First-principles data

| formula | symmetry | case | theory | remark | apparent charge-carrier density from the modulus of the mean Hall constant at 295 K [×10²² cm⁻³] | Hall mobility at 295 K normalized to a 1 nm mean free path [cm²/(V s)] |
|---|---|---|---|---|---|---|
| As4BaCu8 | I4/m, no. 87 | r2SCAN structure | PBEsol + Boltzmann transport with a constant mean free path | the same calculation in r2SCAN missed its lab check; so anisotropic that a polycrystal's value can lie far from the mean | 1.55 | 1.83 |